DFT results

crystal; system; theory; remark; log10 of the uptake rate on bare Si over that on SiO2 (400 °C); log10 of the uptake rate on bare Si over that on SiO2 (500 °C); log10 of the uptake rate on bare Si over that on SiO2 (600 °C)
bare (100)-oriented Si substrate with p(2×2)-ordered buckled dimers vs. an a-SiO₂ substrate with 4.1 surface OH groups/nm²; initial uptake of Ge2H6 with no inhibitor, precursor gas at 10 Pa; transition-state theory on HSE06-D3(BJ)//r2SCAN+rVV10 (no better than guessing on published processes); "r2SCAN+rVV10 missed its lab check on sticking probabilities; first steps on ideal surfaces, not a film's selectivity; one patch of a glass that a learned potential made; the slab has a lower form; this approach missed its lab check on selectivity"; 13.3; 12.0; 10.2